## MoO3, atomically thin sheet, +0.75% biaxial strain in its plane
HSE06@PBE results
electron affinity χ: 6.3 eV

## GaIn3Se3S, atomically thin sheet, -1.2% biaxial strain in its plane
revPBE+D3(BJ) results
electron affinity χ: 3.9 eV

## SnZrHfS6, atomically thin sheet
HSE results
electron affinity χ: 5.7 eV

## GeBi2Te4, atomically thin sheet, +2% uniaxial strain along a shortest lattice vector
HSE results
electron affinity χ: 4.2 eV